| compound | symmetry | system | theory | remark | result |
|---|---|---|---|---|---|
| kesterite Cu2ZnGeS4 | I-4 | +1% biaxial strain in the (100) plane | PET-OMAD-S+D3(BJ) (machine-learned potential) | without LO-TO splitting | highest Γ-point phonon frequency 373 cm-1 |
| Ti3Cd | P63/mmc | - | r2SCAN+SOC | - | density of states N(E) averaged over approximately E$_F$ ± 0.2 eV 1.501 states/eV per atom |